First-principles data

## InGaZnO4 in the amorphous phase, Ga atom (bonded to 4 O; 3.18 Å from the defect) at interstitial H (charge -1; as H on metal; nearest metals Ga at 1.9 Å, In at 1.9 Å, Ga at 3.2 Å, Ga at 3.2 Å and Ga at 3.4 Å)
r2SCAN results
remark: such values missed their lab check; a learned potential made the glass; usually not the lowest form at this charge; includes a lasting rearrangement of the glass
⁷¹Ga QCC (C_Q): 15.2 MHz
asymmetry parameter η of the electric field gradient tensor: 0.19